Simulation summary

DFT (LDA) run on V₃Sb₂ (space group R3̄m, rhombohedral) finished: density of states within about 0.2 eV of the Fermi level = 0.897 states/eV per atom